Computed values

lithium ozonide(100) in No. 44 (4.1 Å film) was studied in HSE06, where its theoretical VBM–CBM gap equals 0.00 eV.
HgVO3 in P-1 was studied in HSE06+D3(BJ), where its theoretical VBM–CBM gap equals 2.82 eV.
Cd2S2TeZn in No. 156 was studied in HSE03+SOC (remark: doubtful: the gap is so narrow that the bands may be crossed or inverted), where its theoretical VBM–CBM gap equals 0.06 eV.
Within HSE06, Bi2ClS4Sc in No. 12 is found to have a theoretical VBM–CBM gap of 2.65 eV.